compound; space group; case; theory; remark; result; experimental value
trigonal AgAuCuSn (11-20) surface; No. 156; 4.2 Å thick film; DFT-PBEsol; doubtful; density of states within about 0.2 eV of the Fermi energy 0.350 states/eV per atom; -
PdRh2PtAg2; C2/m; -; DFT-r2SCAN; -; average volume per atom 15 Å³/atom; -
monoclinic Li2BrI (010) surface; No. 8; 10.8 Å thick film; DFT-HSE06; -; "average distance from each atom to its closest neighbor 2.540 Å; geometric slab thickness excluding atomic radii 9.118 Å; minimum nearest-neighbour distance 2.420 Å"; -
triclinic MnBiAsO5; No. 2; Cr at the Mn position, substituted fraction x = 1/4; DFT-HSE06; -; "theoretical HOMO-LUMO energy gap ΔEHL 2.406 eV; total spin moment per cell 1 μ_B; maximum site-projected spin moment 4.392 μ_B"; -
tetragonal LaIrRhSb2 (100) surface; No. 129; 9.1 Å thick film; DFT-r2SCAN; -; work function Φ 4.1 eV; -
ZrTaC; C2/m; -; DFT-r2SCAN; -; average volume per atom 15 Å³/atom; -
orthorhombic CuCrO4; No. 63; -; BEEF-vdW; -; net magnetization 0.2 μB/atom; -
MnFePd2Ni4; Pmm2; Cd substituting for Pd (next to 2 Fe, 2 Mn, 6 Ni and 2 Pd), 1 in 8; DFT-r2SCAN; -; "density of states within about 0.4 eV of the Fermi energy 0.537 states/eV per atom; electron spin polarization in an energy window around EF -47.66 %; total spin moment per cell 41.49 μ_B; maximum site-projected spin moment 3.805 μ_B"; -
monoclinic Cu6Zn5Ge; No. 10; -; PET-OMat-S (machine-learned potential); -; average volume per atom 13 Å³/atom; -
rhombohedral In3Ga2As2Sb3; No. 160; Ge at the As position (next to 4 In), substituted fraction x = 1/8; DFT-HSE06; -; theoretical HOMO-LUMO energy gap ΔEHL 0.000 eV; -
monoclinic Ga7As3Sb4; No. 8; neutral As vacancy defect (site 2 of 3), 42-atom supercell, elemental reference states; DFT-PBEsol; doubtful: a label or description may not fit the structure that was computed; E_form 2.4 eV; -
Cr2Pt6B; -; slab model of the (111) surface, with a thickness of about 14 Å, orientation given in the ordered crystal's own axes; HSE12; -; "density of states within about 0.2 eV of the Fermi energy 0.349 states/eV per atom; electron spin polarization in an energy window around EF -13.63 %; maximum site-projected spin moment 3.712 μ_B"; -
Ag4SiGeTe6; Cm; -; vdW-DF2; -; theoretical bandgap 0.0 eV; -
ZrNb2VN4; Pmm2; Ti substituting for Nb (site 1 of 2), 1 in 8; DFT-PBEsol; -; density of states within about 0.4 eV of the Fermi energy 0.423 states/eV per atom; -
tetragonal MnCo4 (110) surface; No. 87; 11.6 Å thick film; r²SCAN+rVV10; -; surface energy 2.8 J/m^2; -
trigonal Ni4Ag3In3; No. 164; neutral C interstitial defect, 30-atom supercell, elemental reference states; DFT-PBEsol; -; E_form 0.5 eV; -
rhombohedral Sc2Se3; No. 148; Sn at the Sc position (site 3 of 3), substituted fraction x = 1/16; HISS; -; "theoretical largest spacing between adjacent energy levels near the Fermi level 0.971 eV; theoretical HOMO-LUMO energy gap ΔEHL 0.483 eV; total spin moment per cell 1 μ_B; maximum site-projected spin moment 0.217 μ_B"; undoped Sc2Se3 (Fddd): band gap = 2.13 eV
Ti2W5; R-3m; -; DFT (LDA); -; density of states within about 0.4 eV of the Fermi energy 0.792 states/eV per atom; -
tetragonal La2Ni4P3 (100) surface; No. 119; 5.9 Å thick film; DFT-PBEsol; -; surface energy 1.6 J/m^2; -
monoclinic Co2Zr3Si4; No. 12; Hf at the Zr position (8-fold site), 16.7% Hf substitution; DFT (LDA); -; density of states within about 0.4 eV of the Fermi energy 0.618 states/eV per atom; -
monoclinic WTlOBr4; No. 12; neutral O vacancy defect, calculated in a cell of 28 atoms; DFT-HSE06; -; density of states within about 0.4 eV of the Fermi energy 0.444 states/eV per atom; -
Sc2Ni3Si; P63/mmc; (10-10) surface, 12.8 Å film; DFT-r2SCAN; -; theoretical bandgap 0.0 eV; -
monoclinic Ag2GeS3; No. 9; -; DFT-r2SCAN; -; CBM effective mass 0.16 mₑ; -
trigonal Ti3Ta3C4Si2; No. 164; neutral Si vacancy defect, calculated in a cell of 48 atoms; DFT-HSE06; -; density of states within about 0.4 eV of the Fermi energy 0.289 states/eV per atom; -